First-principles data

Cs2TaBr6 (Fm-3m) | rev-vdW-DF2 | DOS within ~0.2 eV of EF 1.127 states/eV per atom
In3 Ni2 Sn1 (Pn-3m) | hybrid DFT (HSE06) | bulk modulus B 92 GPa